Calculated properties

With PBEsol, we obtain for the (001) surface of tetragonal Sc2GaN3 (space group No. 139) (19.7 Å film) an ionization energy of 3.5 eV.

With HSE06, we obtain for the (0001) surface of hexagonal KMo3S3 (space group No. 176) (8.8 Å film) an ionization energy of 4.4 eV.

With PBE+D3(BJ), we obtain for a 2D form of rhombohedral CdGeBr6 (space group No. 146) (2 layers) an ionization energy of 6.9 eV.

Calculations on the (001) surface of alpha-PbO2-type GeO2 (space group Pbcn) (7.3 Å film) with PBEsol yield an ionization energy of 7.4 eV.

With PBE+D3, we obtain for the (010) surface of monoclinic SnGe2N4 (space group No. 11) (8.1 Å film) an ionization energy of 5.9 eV.

Calculations on the (010) surface of M'-type yttrium tantalate (5.5 Å film) with LDA yield an ionization energy of 7.8 eV.

With PBE, we obtain for a 2D form of gallium selenide an ionization energy of 5.8 eV.

Calculations on the (110) surface of rocksalt lead sulfide (8.5 Å film) with HSE06 yield an ionization energy of 5.2 eV. When PbS (Fm-3m) is measured, the ionisation energy is 5 eV (photoemission threshold).

With HSE06@PBE, we obtain for the (110) surface of 3C-silicon carbide (7.7 Å film, hydrogen-capped) an ionization energy of 5.7 eV.

With PBE, we obtain for the (11-20) surface of rhombohedral LuScSbBi (space group No. 160) (6.4 Å film) an ionization energy of 4.1 eV.

With HSE06@PBE, we obtain for the (11-20) surface of wurtzite zinc telluride (4.3 Å film) an ionization energy of 6.2 eV. Experimentally, ZnTe (F-43m) has an ionisation energy of 5.79 eV.

Calculations on a sheet of Sb4Se5S (space group Pmn21) (2 layers) with PBE+D3(BJ) yield an ionization energy of 5.1 eV.

Calculations on the (010) surface of Hg2ZnTe3 (space group Imm2) (6.9 Å film) with PBEsol yield an ionization energy of 5.0 eV.

Calculations on the (010) surface of monoclinic CsGeBr2Cl (space group No. 8) (8.0 Å film) with r2SCAN yield an ionization energy of 6.2 eV.

With PBE, we obtain for the (010) surface of monoclinic Ga5AlP6 (space group No. 8) (11.5 Å film) an ionization energy of 5.4 eV.

With PBEsol, we obtain for the (100) surface of orthorhombic MgCdF4 (space group No. 65) (13.9 Å film) an ionization energy of 8.3 eV.